Calculated properties

According to PBEsol on r²SCAN+rVV10 geometries, an m-Hf0.5Zr0.5O2 (001) slab in vacuum (P21/c, 6 cation layers) (alternating Hf and Zr planes, 3 H2O adsorbed per 27 Å² cell on each surface) (remark: not checked against measurements) has an energy with respect to the bulk monoclinic (P21/c) phase and isolated H2O at 0 K of -143.5 meV per cation and a polymorph energy of the bulk from which the slab was cut, measured from the monoclinic (P21/c) bulk of 0.1 meV per cation. According to LDA on r²SCAN+rVV10 geometries, an m-HfO2 (001) slab in vacuum (P21/c, 4 cation layers) (H2O uptake: 2 per 26 Å² per face) (remark: not checked against measurements) has an energy with respect to the bulk monoclinic (P21/c) phase and isolated H2O at 0 K of -166.2 meV per cation.